[ωB97X-D3(BJ)] gaseous Mo(CH2SiH2CH2SiH2F)F5: total dipole moment = 3.07 D
[HSE06 (relaxed in HSE06)] N₂ interstitial in amorphous InGaZnO₄ with a low mass density of 5.24 g cm⁻³, void-adjacent site where it sits as molecular N₂ in charge state 0, one N bonded to Zn at 2.26 Å and the other to no metal, E_F at the CBM, relative to N₂ gas (remark: a learned potential made the glass; not checked against measurements; without dispersion; one site in one model): formation energy in charge state 0 = 0.21 eV
[LAK on r2SCAN geometries] a-InGaZnO (In:Ga:Zn = 4:1:1), O atom (bonded to 3 In and 1 Zn; to 3 In without the defect; 3.30 Å from the defect) at interstitial H (charge -1; as a hydroxyl; nearest metals Ga at 2.3 Å, In at 2.4 Å, In at 2.6 Å, Zn at 2.7 Å and In at 2.7 Å) (remark: such values missed their lab check; a learned potential made the glass; metals trap two of the electrons, and in HSE06 such forms are almost never as stable as charge +1): C_Q (e²qQ/h) of ¹⁷O = -2.68 MHz
[r2SCAN ΔSCF on r2SCAN+rVV10 geometries] clean (001)-oriented C54 TiSi₂ surface, Cl atom (bonded to Ti of the surface) of reacted SiMe3Cl (split into C3H9Si (on Si and Ti) and Cl (on Ti)), areal coverage of 0.64 per square nanometer (remark: its lab check passed, but had no case like this; the thin slab distorts; the surface is metastable, as it has a lower form; other products may be lower): chlorine 2p3/2 electron binding energy below the Fermi level after calibration against a single experimental peak = 198.16 eV
[DD-RSH-CAM] monoclinic HfO2 in P21/c, Au on Hf's site: PL FWHM (300 K, hole capture, initial charge -2) = 0.76 eV
[r2SCAN+rVV10] clean Cu(111), reaction [C4H9N]H* + RuO4 → [C4H9N]ORuO2(OH)* at a full inhibitor layer of butylamine (bound by BuNH2 → C4H10N* + ½ H2; 6.1 per nm²), A = 1.48 nm² per cell (remark: an unconfirmed saddle): d(H–O) of the reacting pair at the TS = 1.10 Å, d(C–O) of the reacting pair at the TS = 2.26 Å, d(C–H) of the reacting pair at the TS = 1.49 Å
[PBEsol (partly with r2SCAN force constants) + T-matrix and Boltzmann transport] 4H-carborundum, Sc_{C}, 4H polytype, hexagonal C site, charge state +1, Sc relaxed off-center, resembling a vacancy-interstitial pair, free-carrier scattering neglected, defect concentration 1×10²⁰ cm⁻³ (remark: the same calculation in r2SCAN missed its lab check on dopants that give free carriers; the defect's scattering is probably a little low; from a small supercell, whose images affect the defect strongly): ⟨τ_ph-def⁻¹⟩ at 2 THz (IFC perturbation only) = 0.39 ns⁻¹, ⟨τ_ph-def⁻¹⟩ at 3 THz (IFC perturbation only) = 2.3 ns⁻¹, ⟨τ_ph-def⁻¹⟩ at 4 THz (IFC perturbation only) = 9.0 ns⁻¹, ⟨τ_ph-def⁻¹⟩ at 6 THz (IFC perturbation only) = 130 ns⁻¹, ⟨τ_ph-def⁻¹⟩ at 8 THz (IFC perturbation only) = 210 ns⁻¹, ⟨τ_ph-def⁻¹⟩ at 12 THz (IFC perturbation only) = 220 ns⁻¹
[ωB97M-V/SMD//B3LYP-D4 with no outer waters and a literature proton hydration energy] the aqueous equilibrium [Cr(OH)(H2O)5]²⁺ ⇌ [Cr(OH)2(H2O)4]⁺ + H⁺ (remark: this method missed its lab check; the method's mean absolute error on like measurements is 4.1 log units): dissociation constant (pKa, 25 °C) = -0.2, Δ_rG° at 25 °C = -1.4 kJ mol⁻¹
[r2SCAN+rVV10] Si(100)-(2×1), with one H on each dimer atom, surface Si atom (bonded to 3 Si, and to Si of the adsorbate; 0.1 Å above the adsorbate-free surface's top heavy atom) beside the adsorbed product of the step Si-H* + SiMe3(NMe2) → Si-SiMe3* + HNMe2, coverage 0.85 per nm² (remark: the product may have lower forms): d_min(Si–Si) = 2.36 Å, maximum bond distance r_max(Si–Si) = 2.42 Å, distance from Si to the bonded Si atom of the adsorbate = 2.37 Å
[DFT-r2SCAN] tetragonal Sn₂Zn₂Ba in P4/nmm, r2SCAN-relaxed structure: ρλ along the a axis at constant λ = 17.3 ×10⁻¹⁶ Ω m², resistivity–mean free path product for transport along c, constant-λ approximation = 94.2 ×10⁻¹⁶ Ω m², ρ_0λ from the directionally averaged conductivity in the constant-mean-free-path approximation = 23.8 ×10⁻¹⁶ Ω m²
[LAK on r2SCAN geometries] amorphous In-Ga-O with In:Ga = 1:2, O atom (bonded to 1 In and 2 Ga at 1.84 to 2.10 Å), defect-free quenched configuration #1 (remark: such values missed their lab check; a learned potential made the glass): C_Q (e²qQ/h) of ¹⁷O = 4.16 MHz
[CCSD(T)//ωB97X-D3(BJ)] gas-phase dissociative ionization e⁻ + Ge(O)Me → GeMe⁺ + O + 2 e⁻ (remark: not checked against measurements): thermochemical onset at 0 K = 11.70 eV
[ωB97M-V//ωB97X-D3(BJ)] formation of the OH⁻ fragment ion from gas-phase RuF₂(OH)⁻ by neutral loss of RuF₂ (remark: not checked against measurements; a ground state's spin is unsure): dissociation energy D_0 = 3.12 eV
[RPBE + transition-state theory with r2SCAN vibrations] orthorhombic zirconium monosilicide (ZrSi) in Cmcm, 0.2 atomic percent excess silicon (remark: the same calculation in r2SCAN missed its lab check on diffusion in compounds; a lower path may exist): E_a of the formula-unit net-transport diffusivity (not tracer) at 300 °C, ∥ b = 5.23 eV, lg(D_∥b/(cm²/s)) for net, non-tracer transport of complete formula units, T = 100 °C = -71.1, lg(D_∥b/(cm²/s)) for net, non-tracer transport of complete formula units, T = 300 °C = -46.6, lg(D_∥b/(cm²/s)) for net, non-tracer transport of complete formula units, T = 400 °C = -39.7
[ωB97M(2)//PBE0-D3(BJ)] gas-phase reaction WHBr5 → WBr4 + HBr (remark: not checked against measurements): reaction enthalpy ΔH_r at T = 298 K = -6.8 kJ mol⁻¹
[DFT (LDA)] Ga/Nb co-substituted Pca2₁ HfO₂ (Ga on 12.5% of cation sites, Nb on 12.5% of cation sites), zero stress, single Hf₂₄Ga₄Nb₄O₆₄ SQS, homogeneous polarization switching via the tetragonal phase (remark: not checked against measurements; the tetragonal structure is distorted): polarisation switching barrier = 28.0 meV per formula unit, energy of the polarization-reversed state with respect to the starting state, for a fixed dopant arrangement = -6.0 meV per formula unit, spontaneous polarization P_s (half the switched charge along c) = 49.2 μC cm⁻²
[r2SCAN+rVV10] a 3-atom Rh cluster on monolayer MoSe2, lowest heaped or upright form: minimum Rh-Rh interatomic distance in the cluster = 2.43 Å, d_min(Se_surf) = 2.33 Å, Q_Bader of the cluster = 0.09 e, μ_spin(cluster), Hirshfeld = 2.5 μ_B, adhesion energy relative to the free cluster frozen in its supported geometry (positive = bound) = 4.35 eV
[r2SCAN+rVV10] clean Ru(0001), reaction RuO4 → RuO3* + O* at a full inhibitor layer of hexanethiol (bound by HexSH → C6H13S* + ½ H2; 5.7 per nm²), A = 1.57 nm² per cell (remark: other bonds change too; the inhibitors move aside, over an unknown barrier): partial charge of the reacting O atom at the transition state from Bader analysis = -0.92 e
[optB88-vdW//rev-vdW-DF2] the reaction SiHI3* → SiHI2* + I* on Si-terminated NbSi2(10-12) (remark: the same calculation in rev-vdW-DF2 missed its lab check; an adsorbate has partly split; the barrier may be too low, as DFT didn't follow the whole path): activation barrier relative to the adsorbed reactant = 0.08 eV
[transition-state theory on r2SCAN+rVV10] clean Mo(110), reaction Ru(tmm)(CO)3 → C7H5O3Ru* + H* (by C-H scission; Ru(tmm)(CO)3 = tricarbonyl(trimethylenemethane)ruthenium) at a full inhibitor layer of acetylacetone (enol) (bound by Hacac → C5H7O2* + ½ H2; 3.3 per nm²), less one molecule per cell,, at a gas pressure of 10 Pa, in a 1.54 nm² simulation cell (remark: not checked against measurements; assumes that the H is carried off; with estimated vibrations): log10 of the net rate per site in s⁻¹ at 150 °C, for this reaction in the absence of competing ones = -2.3, log10 of the net rate per site in s⁻¹ at 250 °C, for this reaction in the absence of competing ones = -2.5, log10 of the net rate per site in s⁻¹ at 350 °C, for this reaction in the absence of competing ones = -2.5
[DFT-r2SCAN] monoclinic Al₇InN₈ in Cm, Pᵢ, atomically ordered alloy: Bader charge of the P atom in charge state +3 = 1.94 e, Bader charge of the P atom in charge state +1 = 0.21 e, Bader charge of the P atom in charge state 0 = -0.22 e, Bader charge of the P atom in charge state -1 = -0.81 e
[r2SCAN+rVV10//PBE0-D3(BJ)] gas-phase reaction Al(C2H5)2(acac) → Al(CH3C(O)CHC(CH2)O)(C2H5) + C2H6, acac: acetylacetonate (remark: not checked against measurements): reaction enthalpy Δ_rH at T = 298 K = 100.4 kJ mol⁻¹
[PBEsol ΔSCF on r2SCAN+rVV10 geometries] α-cristobalite SiO2(101) with 4.9 single silanols per nm², surface O atom (bonded to H and Si, and to Hf of the adsorbate; level with the adsorbate-free surface's top heavy atom) beside the adsorbed product of the step O-Hf(NEtMe)3* + Me2NNH2 → O-Hf(NEtMe)2(NHNMe2)* + HNEtMe (earlier: Hf(NEtMe)4 binds at O-H and loses NEtMe as HNEtMe), coverage 0.61 per nm² (remark: its lab check passed, but had no case like this; the product may have lower forms): oxygen 1s ionisation energy referred to the adsorbate-free surface's vacuum level after calibration against a single measured line = 538.73 eV, O 1s CLS relative to the substrate component = 0.78 eV
[DFT-r2SCAN] amorphous In-Zn oxide (In:Zn = 1:3), In atom (bonded to 5 O and 1 H; to 6 O without the defect; 1.87 Å from the defect) at an O vacancy holding one H (charge +1; as H on metal; the missing O was bonded to 3 In and 1 Zn; nearest metals Zn at 2.0 Å, In at 2.1 Å, In at 2.2 Å, In at 2.7 Å and Zn at 2.8 Å) (remark: not checked against measurements; a learned potential made the glass; without the cell's charged background, about 0.2 eV higher per unit of positive charge; with the core hole its sign may differ): ΔE_B(In 1s, initial state) with respect to the pristine-film In average = 0.03 eV, ΔE_B(In 1s, initial state) with respect to the same site in the defect-free cell = 0.14 eV
[r2SCAN-D4//ωB97X-D3(BJ)] reaction SnH₂(C₂H₄)(g) + e⁻ → SnH(C₂H₄)⁺(g) + H⁻(g) + e⁻ (remark: not checked against measurements): thermochemical onset at 0 K = 8.58 eV
[DFT (LDA)] a (111) superlattice of perovskite SrTiO3 and CaTiO3, 1 and 1 cation planes in turn, stress-free (remark: not checked against measurements): formation energy relative to 0.5 perovskite SrTiO₃ + 0.5 perovskite CaTiO₃ = 67.8 meV per formula unit
[transition-state theory on r2SCAN-D4//PBE0-D3(BJ)] the gas-phase reaction RuCp(dmpd) + H2 → RuCpH + Hdmpd, dmpd: 2,4-dimethylpentadienyl (remark: not checked against measurements; the saddle lies below the separated products; oxidative addition wasn't searched): log10 of the effective first-order rate constant in s⁻¹ for 100 Pa of coreactant at 200 °C = -19.2, log10 of the effective first-order rate constant in s⁻¹ for 100 Pa of coreactant at 300 °C = -13.8, log10 of the effective first-order rate constant in s⁻¹ for 100 Pa of coreactant at 400 °C = -10.1
[r2SCAN on r2SCAN+rVV10 geometries] bare α-Al2O3(0001), C atom (bonded to O and 2 C) of intact adsorbed hexafluoroacetylacetone (enol), coverage 0.73 per nm² (remark: at best metastable, as a reacted form is lower; a bond of the surface opens): ground-state QTAIM charge of C = 0.48 e, C Bader charge (core-hole state, incl. hole charge) = -0.51 e, Bader electrons gained by the adsorbate upon core-hole creation (overestimates the charge transfer) = 0.23
[HSE06-D3(BJ)//r2SCAN+rVV10] (110) surface of MgF₂, reaction MgI* + F* → Mg vacancy + MgFI(g) at a top Mg atom (originally bonded to 5 F), surface area of 1.58 nm² per cell (remark: not checked against measurements): desorption energy (E_des) of the etch product = 5.26 eV
[RPBE-D3//r2SCAN+rVV10] O₃(ads) on Si₀.₅Ge₀.₅(100)-(2×1)-H, with two H per dimer, one on each atom, coverage 0.82 per nm², reacted: split into O (on Si) and O2 (on Ge and Si), 1 O-O bond opened (remark: not checked against measurements; one random arrangement of the alloy; other products may be lower): energy of reactive adsorption from the gas phase, negative for exothermic adsorption = -6.42 eV
[DFT-r2SCAN] wurtzite aluminium nitride in P6₃mc, C_{N}, total magnetic moment 1 μB for q = 0 and 0 μB for q = -1 (remark: this level is far from its measurements; such barriers missed their lab check, and real ones can be far lower): Marcus barrier for hole capture in charge state -1 = 0.08 eV
[HSE06+D3(BJ)//r2SCAN+rVV10] one iridium atom adsorbed on a 1T-phase SnS₂ monolayer, reacted surface configurations included (remark: the same calculation in r2SCAN+rVV10 missed its lab check; it reacts with the surface, and a lower structure may well be missing): atomic binding energy to the surface, referenced to the atom in vacuum (positive if bound) = 5.41 eV